CuAuMg6Zn4 [Imm2, #44] was studied in DFT-HSE06 (remark: doubtful: the cell and its end members may not have kept one structure), where its energy of mixing from AuMg3Zn2 and CuMg3Zn2 in the Amm2 structure equals 3.728 meV/atom.